r2SCAN run on an N dangling bond (backed by two Si) with Se in place of the N near the interface of Si3N4 on the polar faces of Al0.25Ga0.75N, 1.8 Å into the amorphous Si3N4 from interface 2, the N face, (000-1), of Al0.25Ga0.75N against Si3N4 (remark: one site in one model; the glass itself may hold the carrier; the same calculation in HSE06 missed its lab check) finished: ε(+1/0) − E_VBM, Al0.25Ga0.75N = 0.86 eV
HSE06 run on N on O's site near the interface of Al2O3 on Al0.25Ga0.75N(0001), 1.0 Å into the amorphous Al2O3 from interface 1, the Ga face, (0001), of Al0.25Ga0.75N against Al2O3, at a site bonded to 2 Al + 1 Ga (remark: one site in one model; one charge is only metastable; the glass itself may hold the carrier; the defect moves or rebonds away from this site; includes a wider rearrangement of the stack; not converged with the cell's size; this method missed its lab check) finished: ε(+5/+4) − E_VBM, Al0.25Ga0.75N = -0.09 eV, trap level (+5/+4) below EC of Al0.25Ga0.75N = 3.81 eV, thermodynamic charge-state transition energy (+5/+4) measured from the valence band top of amorphous Al2O3 = 0.22 eV, conduction band minimum of amorphous Al2O3 minus the (+5/+4) charge transition level = 5.22 eV